DFT results

When the reaction Mo(acac)3(g) + 9/2 CH3CH2OH(g) → Mo(s) + 21/2 CH3CHO(g) + 3/2 C2H4(g) (acac: acetylacetonate) is calculated with RPBE//rev-vdW-DF2 (remark: this method missed its lab check, putting depositions too far uphill), the electronic reaction energy is 5.03 eV, the reaction free energy with each gas at 1 bar (200 °C) is -1.41 eV, the reaction free energy with each gas at 1 bar (300 °C) is -2.56 eV and the reaction free energy with each gas at 1 bar (400 °C) is -3.70 eV.
We ran r2SCAN+rVV10//rev-vdW-DF2 on the reaction Ru(EtCp)2(g) + 4 chd(g) → Ru(s) + 19/3 C6H6(g) + 6 H2(g) (chd: 1,3-cyclohexadiene) (remark: this method missed its lab check, putting depositions too far uphill) and found that its electronic reaction energy is 0.60 eV, its reaction free energy with each gas at 1 bar (200 °C) is -4.88 eV, its reaction free energy with each gas at 1 bar (300 °C) is -5.76 eV and its reaction free energy with each gas at 1 bar (400 °C) is -6.66 eV.